Simulation summary

| Formula | Case | Theory | Remark | Result |
|---|---|---|---|---|
| the reaction CHNH* → CH* + NH* on Si-terminated TiSi(210) (axes b < c < a) | - | RPBE//rev-vdW-DF2 | not checked against measurements | surface reaction energy ΔE, each adsorbate in its own cell -0.75 eV |
| reaction SiCl* + H* → HCl* + Si* on Si-terminated Mo5Si3(110) | - | rev-vdW-DF2 | not checked against measurements | surface reaction energy ΔE, each adsorbate in its own cell 1.77 eV |
| AlH2Cl* → AlH2* + Cl* on the Al-terminated θ-CuAl2(001) surface | - | RPBE//rev-vdW-DF2 | this method puts whole depositions too far uphill | surface reaction energy ΔE, each adsorbate in its own cell 0.02 eV |
| amorphous WO3 with 4.1 OH per nm² (a model of tungsten's native oxide) | reaction OH* + EtOH → OEt* + H2O (EtOH = ethanol), 1.46 nm² cell | optB88-vdW//r²SCAN+rVV10 | not checked against measurements; one patch of a glass that a learned potential made; the gaseous product is hardly bound there | ΔE_rxn (separated reactants → adsorbed products) -0.11 eV |
| bare W(110) | reaction MoCl5 → MoCl4* + Cl* at a full inhibitor layer of butanethiol (bound by BuSH → C4H9* + S* + ½ H2; 2.7 per nm²), less one molecule per cell,, 1.48 nm² cell | optB88-vdW//r²SCAN+rVV10 | not checked against measurements | ΔE_rxn (separated reactants → adsorbed products) -5.26 eV |
| the reaction (Cp)* → cyclo[CCHCHCHCH]* + H* on Rh(211) | - | optB88-vdW//rev-vdW-DF2 | not checked against measurements | surface reaction energy ΔE, each adsorbate in its own cell 0.25 eV |
| H2* + O* -> OH* + H* step on the Mo(110) slab | - | RPBE//rev-vdW-DF2 | not checked against measurements | surface reaction energy ΔE, each adsorbate in its own cell 0.15 eV |
| Mo(NH2)Br3* → Mo(NH2)Br2* + Br* on the Mo/N-terminated β-Mo2N(001) surface | - | rev-vdW-DF2 | this method puts whole depositions too far uphill | surface reaction energy ΔE, each adsorbate in its own cell 0.02 eV |
| elementary step Hf(CH2)* + * → Hf* + CH2* on HfN(100) (Hf/N termination) | - | rev-vdW-DF2 | this method puts whole depositions too far uphill; the program warned about an electronic state | surface reaction energy ΔE, each adsorbate in its own cell 1.53 eV |
| reaction CO* → C* + O* on Ni/Si-terminated NiSi(111) precovered with 13.0 Si per nm² | slab cell with a surface area of 1.16 nm² | RPBE//rev-vdW-DF2 | not checked against measurements; the surface itself rearranges | surface reaction energy ΔE, each adsorbate in its own cell -1.01 eV |
| AlN(0001) with three NH2 and one NH3 per four surface Al atoms | reaction N-H* + Mo(NMe2)4 → N-Mo(NMe2)3* + HNMe2 (Mo(NMe2)4 = tetrakis(dimethylamido)molybdenum), in-plane cell area 1.00 nm² | HSE06-D3(BJ)//r²SCAN+rVV10 | not checked against measurements; a structure isn't fully relaxed; its electronic state is in doubt; the polar slab has an unscreened field | ΔE_rxn (separated reactants → adsorbed products) -0.60 eV; ΔE_des (gaseous product) 0.37 eV |
| the reaction cyclo[CH2CH2CHCHCH]* → CpH* + H* on Al/Co-terminated CoAl(110) | - | optB88-vdW//rev-vdW-DF2 | not checked against measurements | surface reaction energy ΔE, each adsorbate in its own cell -0.61 eV |